formula; system; functional; remark; log10 of the uptake rate on H-terminated Si over that on SiO2 (400 °C); log10 of the uptake rate on H-terminated Si over that on SiO2 (500 °C); log10 of the uptake rate on H-terminated Si over that on SiO2 (600 °C)
(2×1)-reconstructed Si(100) with each dimer atom capped by a single H compared with amorphous SiO2 bearing 4.1 OH/nm²; initial uptake of Si2H6 with no inhibitor, precursor at 10 Pa; transition-state theory on ωB97M-V//r2SCAN+rVV10 (no better than guessing on published processes); "r2SCAN+rVV10 missed its lab check on sticking probabilities; first steps on ideal surfaces, not a film's selectivity; one patch of a glass that a learned potential made; the slab has a lower form; this approach missed its lab check on selectivity"; -4.0; -3.2; -2.7